We ran DFT (PBEsol) on AlSc2InN4 (space group P2/m, no. 10) and found that its elastic-constant Debye temperature TD is 724.5 K. When Rh2Cu3Pt3 (space group C222, no. 21) is calculated with DFT (PBEsol), the elastic-constant Debye temperature TD is 329.6 K. When Cs2AuBi (space group Cmcm, no. 63) is calculated with HSE06 hybrid DFT, the elastic-constant Debye temperature TD is 78.71 K. When barium manganese tungstate (space group C2/m, no. 12) (on the lattice of Sr2MnWO6) is calculated with r2SCAN meta-GGA, the elastic-constant Debye temperature TD is 472.7 K.